Simulation summary

| Formula | Space group | System | Theory | Remark | Surface energy per unit area [J m⁻²] |
|---|---|---|---|---|---|
| Pb5NaCs6Br18 | P-1, No. 2 | (001)-oriented surface | r2SCAN+rVV10 | - | 0.25 |
| Ag2SiS3 | Cc, No. 9 | (100)-oriented surface | r2SCAN+rVV10 | perhaps lowered by a distortion | 0.57 |